Simulation summary

At the r2SCAN level, the (111) surface of Bi2Fe4O9 (space group Pbam) shows an E_surf of 1.0 J m-2. According to r2SCAN, a Cu1 Hg1 In1 K2 S4(110) slab (space group C2/c) (remark: perhaps lowered by a distortion) has an E_surf of 0.2 J m-2. At the r2SCAN level, an Ag6 Al2 Ni1(001) slab (space group I4/mmm) (no spin) shows an E_surf of 0.9 J m-2. At the r2SCAN level, a Mo1 N4 Zr3(310) slab (space group Pm-3m) shows an E_surf of 1.8 J m-2. According to r2SCAN, a C1 La2 Pt1(130) slab (space group Cmcm) has an E_surf of 0.8 J m-2. According to r2SCAN+rVV10, a Na1 Rb2(11-23) slab (space group P63/mmc) (remark: perhaps lowered by a distortion) has an E_surf of 0.1 J m-2. According to r2SCAN, a Cu4 Mo5 O17(001) slab (space group P-1) has an E_surf of 0.4 J m-2. According to r2SCAN, a Ga1 In2 N3(100) slab (space group Pna21) has an E_surf of 1.5 J m-2.